Computed values

wurtzite zinc oxide, Cu substitutional on Zn next to a S substitutional on O (CuZn–SO), charge +1, spin 1, about Cs symmetry, nucleus: O with 1 Cu at 1.90 Å and 3 Zn at 2.02 to 2.03 Å, 1.9 Å from the atom with the most spin by DD-PBE0 on HSE06 geometries → isotropic ¹⁷O hyperfine coupling a -25.7 MHz, axial ¹⁷O hyperfine coupling b (A∥ = a + 2b) -19.2 MHz, quadrupole coupling eQVzz/h of ¹⁷O -4.58 MHz, net spin on the atom (in its Voronoi cell) 0.246 electrons
polar orthorhombic hafnia (Pca2$_1$, no. 29), F substitutional on O next to a Sr substitutional on Hf (FO–SrHf), charge 0, spin 1/2, on the O site with 3 Hf at a mean 2.10 Å, about C1 symmetry, nucleus: O with 1 O at 2.07 Å and 4 Hf at 2.17 to 2.33 Å, 2.07 Å from the atom with the most spin by r²SCAN on HSE06 geometries (remark: this charge is never the stable one; the electron may be partly the host's own; in a test radical the isotropic part was over 25% off the all-electron value) → isotropic ¹⁷O hyperfine coupling a -89.9 MHz, axial ¹⁷O hyperfine coupling b (A∥ = a + 2b) -58.5 MHz
α-aluminum oxide (R-3c, no. 167), C substitutional on O next to a Si substitutional on Al (CO–SiAl), charge 0, spin 1/2, about C1 symmetry, nucleus: O with 3 Al at 1.88 to 1.98 Å and 1 Si at 1.92 Å, 2.66 Å from the atom with the most spin by DFT-HSE06 → isotropic ¹⁷O hyperfine coupling a -10.7 MHz, axial ¹⁷O hyperfine coupling b (A∥ = a + 2b) -3.97 MHz, quadrupole coupling eQVzz/h of ¹⁷O 3.06 MHz, field-gradient asymmetry η 0.48, net spin on the atom (in its Voronoi cell) 0.024 electrons, net s spin on the atom (in its PAW sphere) 0.001 electrons
cubic yttria (Ia-3, no. 206), Zr substitutional on Y (ZrY), charge 0, spin 1/2, on the Y site with 6 O at a mean 2.28 Å, about C3 symmetry, nucleus: O with 4 Y at 2.24 to 2.31 Å, 4.09 Å from the atom with the most spin, mean of 3 alike by r²SCAN on HSE06 geometries (remark: in a test radical the isotropic part was over 25% off the all-electron value) → isotropic ¹⁷O hyperfine coupling a -9.91 MHz, axial ¹⁷O hyperfine coupling b (A∥ = a + 2b) -2.27 MHz
β-gallium(III) oxide (C2/m, no. 12), Fe substitutional on Ga next to a Mg substitutional on Ga (FeGa–MgGa), charge +1, spin 3/2, on the Ga site with 6 O at a mean 2.00 Å and the Ga site with 6 O at a mean 2.00 Å, about C1 symmetry, nucleus: O with 1 Fe at 1.91 Å and 3 Ga at 1.92 to 2.20 Å, 1.91 Å from the atom with the most spin by DD-PBE0 on HSE06 geometries (remark: the ground state is unsure) → isotropic ¹⁷O hyperfine coupling a -2.21 MHz, axial ¹⁷O hyperfine coupling b (A∥ = a + 2b) 5.96 MHz, quadrupole coupling eQVzz/h of ¹⁷O -5.94 MHz, net spin on the atom (in its Voronoi cell) -0.086 electrons
rutile germania (P4$_2$/mnm, no. 136), N substitutional on O next to a Si substitutional on Ge (NO–SiGe), charge 0, spin 1/2, about C2v symmetry, nucleus: O with 1 Si at 1.80 Å and 2 Ge at 1.89 to 1.93 Å, 2.58 Å from the atom with the most spin, mean of 4 alike by DFT-HSE06 → isotropic ¹⁷O hyperfine coupling a -3.70 MHz, axial ¹⁷O hyperfine coupling b (A∥ = a + 2b) -3.13 MHz, quadrupole coupling eQVzz/h of ¹⁷O 7.47 MHz, field-gradient asymmetry η 0.08, net spin on the atom (in its Voronoi cell) 0.015 electrons, net s spin on the atom (in its PAW sphere) 0.001 electrons
rutile tin dioxide, Hg substitutional on Sn (HgSn), charge -1, spin 1/2, about C2h symmetry, nucleus: O with 2 Sn at 2.03 Å and 1 Hg at 2.18 Å, 2.18 Å from the atom with the most spin, mean of 2 alike by DFT-HSE06 → isotropic ¹⁷O hyperfine coupling a -54.5 MHz, axial ¹⁷O hyperfine coupling b (A∥ = a + 2b) -29.0 MHz, quadrupole coupling eQVzz/h of ¹⁷O 7.97 MHz, field-gradient asymmetry η 0.23, net spin on the atom (in its Voronoi cell) 0.174 electrons, net s spin on the atom (in its PAW sphere) 0.008 electrons
low quartz (silica), Ga substitutional on Si next to K at an interstitial site (Ga$_\text{Si}$–K$_\text{i}$), charge +1, spin 1/2, about C1 symmetry, nucleus: O with 2 Si at 1.60 to 1.63 Å, 2.52 Å from the atom with the most spin by r²SCAN on HSE06 geometries (remark: HSE06, which gave the structure, may spread the hole too far; in a test radical the isotropic part was over 25% off the all-electron value) → isotropic ¹⁷O hyperfine coupling a -19.0 MHz, axial ¹⁷O hyperfine coupling b (A∥ = a + 2b) -15.3 MHz